## A-La2O3, Ge_{La} center, charge 0, spin 1/2, about C3v symmetry, nucleus: La with 7 O at 2.39 to 2.74 Å, 5.78 Å from the atom with the most spin, mean of 3 alike
r2SCAN on HSE06 geometries results
remark: this charge is never the stable one; the isotropic part lacks core polarization
isotropic ¹³⁹La hyperfine coupling a: 8.02 MHz
axial ¹³⁹La hyperfine coupling b (A∥ = a + 2b): 0.50 MHz